DFT results

[r²SCAN] Au₂Lu [P6/mmm, no. 191], under uniaxial strain of +2.4% in the [0001] direction (remark: doubtful): E_strain = 3.936 meV atom⁻¹
[r²SCAN+SOC] Ag3CuSe2 [R32], -1.5% biaxial strain in the (11-20) plane: E_strain = 2.619 meV atom⁻¹, average in-plane stress (tensile positive) = -1.350 GPa
[PET-OMAD-S (machine-learned potential)] Pd3Ni3Ag2AuSn6 [R3], +1% biaxial strain in the (10-10) plane: E_strain = 1.680 meV atom⁻¹, average in-plane stress (tensile positive) = 1.540 GPa
[PET-MAD-S 1.6 (machine-learned potential)] InSb, (110) in-plane biaxial strain of +1.6%, no out-of-plane cell relaxation: E_strain = 5.903 meV atom⁻¹, average in-plane stress (tensile positive) = 1.607 GPa
[r²SCAN+rVV10] Ge2Ga2Te5 [P-3m1], -1% biaxial strain in the (0001) plane (remark: doubtful): E_strain = 1.785 meV atom⁻¹
[MACE-MPA-0 (machine-learned potential)] Al₄CoNi₃ [Pmmm, no. 47], +2% (100) biaxial strain: E_strain = 5.695 meV atom⁻¹, average in-plane stress (tensile positive) = 3.834 GPa
[PET-OMat-S (machine-learned potential)] La₂O₅Si [C2/c, no. 15], +1.5% (001) biaxial strain: E_strain = 3.407 meV atom⁻¹, average in-plane stress (tensile positive) = 2.248 GPa
[SevenNet-l3i5 (machine-learned potential)] AuCuSn₈ [C222, no. 21], -0.8% (010) biaxial strain: E_strain = 0.459 meV atom⁻¹, average in-plane stress (tensile positive) = -0.362 GPa